DFT results

an adsorbed Re 3-mer on O-modified Mo(110) (2×1 adlayer, θ = 1/2, threefold-coordinated sites) (lowest energy found, reactions with the surface allowed) was studied in r2SCAN+rVV10 (remark: this method missed its lab check; it reacts with the surface, and a lower structure may well be missing), where its binding energy per atom relative to isolated adatoms (positive = bound) equals 1.45 eV, its E<sub>f</sub>/atom, referenced to the bulk metal equals 1.75 eV and its E<sub>bind</sub> per atom, free-atom reference (positive = stable) equals 6.21 eV.
F_i defect in amorphous In-Ga-Zn oxide, cation ratio In:Ga:Zn = 1:1:2 (site where it relaxes to a fluoride ion in the -1 charge state, F coordinated to Ga (1.91 Å) and In (2.22 Å), Fermi level at the CBM, relative to ½F<sub>2</sub>) was studied in DFT (r2SCAN) (remark: a learned potential made the glass; not checked against measurements; one site in one model; includes a lasting rearrangement of the glass), where its formation energy in charge state -1 equals -3.32 eV.
An O atom (bonded to 3 In; 3.56 Å from the defect) at interstitial H (charge +1; as a hydroxyl; nearest metals Zn at 2.3 Å, Zn at 2.5 Å, In at 2.6 Å, In at 2.8 Å and In at 2.8 Å) in amorphous 3:1:1 indium-gallium-zinc oxide was studied in DFT (r2SCAN) (remark: not checked against measurements; a learned potential made the glass; includes a lasting rearrangement of the glass; without the cell's charged background, about 0.2 eV higher per unit of positive charge; with the core hole its sign may differ), where its initial-state O 1s core-level shift (CLS) from the mean O binding energy in the defect-free film equals -0.46 eV and its O 1s binding energy shift without final-state effects, relative to the same atom in the absence of the defect equals -0.28 eV.
Within r2SCAN-D4/SMD//B3LYP-D4, rupture of the Si–O bond of Si(OSiH<sub>3</sub>)<sub>3</sub>-OH (a molecular model of SiO<sub>2</sub>) on water attack assisted by 1,2-diaminoethane in aqueous medium (3 added explicit waters, c(etchant) = 1 mol/L, along the associative path) (remark: this method missed its lab check; the change with temperature is unreliable) is found to have a common logarithm of the transition-state theory (TST) rate per bond per second in 1 molar etchant at 80 °C of 4.6.
Within hybrid DFT (HSE06), Mg on Ti's site in anatase TiO2 (I41/amd) (net spin 2 μB at charge +2 and 1 μB at charge +1) (remark: the same atoms are lower as another defect; the host also self-traps holes; such energies were too low in their lab check) is found to have a vertical photoionization energy for hole emission from charge state +2 of 2.03 eV.
Within ωB97M-V/SMD//B3LYP-D4 with no outer waters, the aqueous conversion of [Cu(C4H2O4)(H2O)2]⁻ (T-shaped, singlet, ligand bound by 1 carboxyl O) to [Cu(C4H3O4)(OH)]⁻ (linear, singlet, ligand bound by 1 carboxyl O, protonated at carboxyl O) (balanced by liquid water; ligand, in any protonation state: maleate) (remark: not checked against measurements) is found to have a standard-state Gibbs free energy change (25 °C) of 1.0 kJ/mol.
MgZnO<sub>2</sub> (Pmc2₁) with Sb replacing 3.12% of the Mg atoms, a dopant density of 6.6×10²⁰ cm⁻³ (periodically doped ordered alloy, neutral impurities, r2SCAN cell parameters from before doping, excluding SOC) was studied in TASK on r2SCAN geometries (remark: not checked against measurements), where its Bloch spectral weight of the unfolded band at the Fermi level E<sub>F</sub> equals 67 %, its Sb band character at E<sub>F</sub> equals 16 % and its percentage contribution of the replaced atom to the undoped band at the Fermi level equals 0.3 %.
F on O's site next to P on Si's site in ZrSiO4 (I41/amd) (in its lowest form at each charge) was studied in DFT (r2SCAN) (remark: the pair may not be bound; not checked against measurements), where its lowest eigenvalue of the elastic dipole tensor in charge state +2, with the Fermi level at the VBM (positive for lattice expansion) equals 0.0 eV, its intermediate principal value of the elastic dipole tensor (positive = expansive) for charge state +2, Fermi level at the VBM equals 0.2 eV and its largest principal elastic dipole component, q = +2, Fermi level referenced to and set at the VBM (positive sign for lattice dilation) equals 4.8 eV.